Calculated properties

Calculations on Mn$_2$AuC [R$\bar{3}$m, rhombohedral] with HSE06 yield a DOS near E$_F$ (about ±0.2 eV) of 0.308 states/eV per atom, a spin polarisation of the electronic states near the Fermi level of -42.20 % and a highest spin magnetic moment among all atomic sites of 2.991 μB.
With PBEsol, we obtain for Mg$_3$La$_2$Pd$_2$ [C2/m, monoclinic] a DOS near E$_F$ (about ±0.2 eV) of 0.656 states/eV per atom, a Voigt–Reuss–Hill shear modulus of 24.67 GPa, a Young's modulus (Voigt–Reuss–Hill average) of 65.29 GPa, a ν$_H$ of 0.323, a longitudinal wave speed c$_L$ in a polycrystal of 4.040 km/s and a polycrystalline transverse sound velocity of 2.064 km/s.
With r2SCAN, we obtain for the (0 1 0) facet of MgPdGa [Pnma, orthorhombic] (film 8.3 angstroms in thickness) (remark: doubtful) a DOS near E$_F$ (about ±0.2 eV) of 0.316 states/eV per atom.
Calculations on TiPdIn [P63/mmc] with TASK yield a DOS near E$_F$ (about ±0.2 eV) of 0.649 states/eV per atom.
With HSE06, we obtain for the (1 0 0) facet of NbNi$_2$Si$_2$ [I4/mmm, tetragonal] (film 3.6 angstroms in thickness) a DOS near E$_F$ (about ±0.2 eV) of 0.601 states/eV per atom.
With r2SCAN+rVV10, we obtain for La$_3$Pt$_2$NiIn$_3$ [P$\bar{6}$2m, hexagonal] a DOS near E$_F$ (about ±0.2 eV) of 0.768 states/eV per atom.
Calculations on Ba5Ca [P4/mmm] with r2SCAN yield a DOS near E$_F$ (about ±0.2 eV) of 1.269 states/eV per atom.
Calculations on a (110) film of ThSb (about 11 Å thick, with Gd for the outermost Th) with HSE06 yield a DOS near E$_F$ (about ±0.2 eV) of 0.455 states/eV per atom, a spin polarisation of the electronic states near the Fermi level of 20.68 % and a highest spin magnetic moment among all atomic sites of 7.219 μB.
Calculations on Ag2TeS [Cmc21] with optB86b-vdW yield a DOS near E$_F$ (about ±0.2 eV) of 0.147 states/eV per atom.
Calculations on the (0 1 0) facet of Ag$_5$Cu$_4$ [Fmmm, orthorhombic] (film 8.1 angstroms in thickness) with optPBE-vdW yield a DOS near E$_F$ (about ±0.2 eV) of 0.338 states/eV per atom.
Calculations on a (010) film of La3RuSn (about 7 Å thick (on the ordered crystal's own axes), with Lu for the outermost La) with PBEsol yield a DOS near E$_F$ (about ±0.2 eV) of 1.099 states/eV per atom.
With r2SCAN, we obtain for the (1 0 0) facet of HfPt$_7$ [I4/mmm, tetragonal] (film 3.9 angstroms in thickness) a DOS near E$_F$ (about ±0.2 eV) of 1.137 states/eV per atom.
Calculations on the (110) surface of Rh4PdGa5 [P4/mmm] (8.4 Å film) with r2SCAN yield a DOS near E$_F$ (about ±0.2 eV) of 0.500 states/eV per atom.
Calculations on the (1 0 0) facet of ZrPt$_7$Ge$_2$ [I4/mmm, tetragonal] (film 6.0 angstroms in thickness) with r2SCAN+D3(BJ) yield a DOS near E$_F$ (about ±0.2 eV) of 0.479 states/eV per atom.
With r2SCAN, we obtain for the (1 0 0) facet of HfNb$_2$VC$_4$ [I4/mmm, tetragonal] (film 8.9 angstroms in thickness) a DOS near E$_F$ (about ±0.2 eV) of 0.302 states/eV per atom.
Calculations on the (100) surface of tetragonal Ag₂CuSnSe₄ [I4̄] (d_slab = 14.7 Å) with PBEsol yield a DOS near E$_F$ (about ±0.2 eV) of 0.532 states/eV per atom.
With PBEsol, we obtain for the (100) surface of SrMnNiGe2 [I-4m2] (6.2 Å film) a DOS near E$_F$ (about ±0.2 eV) of 0.623 states/eV per atom, a spin polarisation of the electronic states near the Fermi level of -15.00 % and a highest spin magnetic moment among all atomic sites of 3.181 μB.
With PBEsol, we obtain for a film, in (11$\bar{2}$0) orientation, of Sc$_2$AsSe (slab thickness ca. 10 Å, Miller indices {110} in the underlying cubic lattice, Bi substitution at the outermost Sc positions) a DOS near E$_F$ (about ±0.2 eV) of 0.310 states/eV per atom.
With r2SCAN, we obtain for the (1 0 0) facet of Sr$_2$Ir$_2$Si [C2/c, monoclinic] (film 9.6 angstroms in thickness) a DOS near E$_F$ (about ±0.2 eV) of 0.685 states/eV per atom.
With PBEsol, we obtain for the (1 1 0) facet of PdCu$_4$Zn$_5$ [P4/mmm, tetragonal] (film 8.3 angstroms in thickness) (remark: doubtful) a DOS near E$_F$ (about ±0.2 eV) of 0.412 states/eV per atom.
With v2-sregTM, we obtain for the (100) surface of MgYSc [P4/nmm] (8.4 Å film) a DOS near E$_F$ (about ±0.2 eV) of 1.421 states/eV per atom.
Calculations on the (110) surface of Ir4CoAl5 [P4/mmm] (6.3 Å film) with HSE12s yield a DOS near E$_F$ (about ±0.2 eV) of 0.351 states/eV per atom and a spin polarisation of the electronic states near the Fermi level of 6.64 %.
Calculations on the (1 0 0) facet of Ti$_6$CoCu [I4/mmm, tetragonal] (film 6.3 angstroms in thickness) with LDA yield a DOS near E$_F$ (about ±0.2 eV) of 1.431 states/eV per atom.
Calculations on the (11$\bar{2}$0) facet of CaPtGa [P$\bar{6}$m2, hexagonal] (film 8.6 angstroms in thickness) with r2SCAN+SOC yield a DOS near E$_F$ (about ±0.2 eV) of 0.528 states/eV per atom.